La2F3Br3 (P-6, no. 174) / DFT (PBEsol) / density: 5.605 g cm⁻³ / mean NN distance: 2.697 angstrom / cell length a: 7.015 angstrom / lattice parameter c: 3.994 angstrom / average F-site bond length (3 nearest neighbors): 2.546 angstrom